| compound | symmetry | case | method | remark | enthalpy of formation [eV per atom] | expt. |
|---|---|---|---|---|---|---|
| Al1 Ga1 Pd1 Pt1 | P4mm | - | LAK | doubtful: it includes the strain energy of another functional's geometry | -0.65 | - |
| Hg3 S2 Te1 | C2 | C2 order with 13% unlike pairs | DFT (LDA) | - | -0.20 | - |
| Eu2 Ge2 Ru2 Sm1 | Pbcm | - | PBE+U | - | -0.42 | - |
| Ba1 O6 Pb1 Zr2 | P4/mmm | - | vdW-DF-C09 | doubtful: it includes the strain energy of another functional's geometry | -3.17 | - |
| InAlAsSb | Pm | - | revPBE+D3(BJ) | - | -0.11 | - |
| VCrN2 | P63/mmc | - | DFT-r2SCAN | doubtful: it includes the strain energy of another functional's geometry | -0.94 | - |
| I3 Mn1 O9 | P21 | - | PBE+U | - | -1.03 | - |
| Cs1 Li1 Nb2 O6 | R3 | - | DFT-PBE | - | -2.57 | - |
| HfRuPtSi2 | I-4m2 | - | DFT-PBEsol | - | -0.83 | - |
| Al1 B5 In2 N8 | P3m1 | - | PET-MAD-S 1.6 (machine-learned potential) | - | -0.42 | - |
| Te2 W1 | Pnma | - | WC | doubtful: it includes the strain energy of another functional's geometry | -0.09 | Te2 W1 (Pmn21): formation enthalpy -38 kJ/mol (single crystal, 298.15 K, fluorine combustion calorimetry) |
| WMoN2 | P-3m1 | - | PET-OMAD-S (machine-learned potential) | - | -0.51 | - |